Task: estimate the DD-RSH-CAM result for a Co atom occupying a Ga lattice site (Co$_{\mathrm{Ga}}$) in luzonite Ga$_{0.75}$Al$_{0.25}$As (an ordered alloy) (remark: this charge state isn't settled).
Answer: shortest Co–As bond length, q = -1 2.47 Å and distance of the Co atom from the lattice site, charge -1 0.00 Å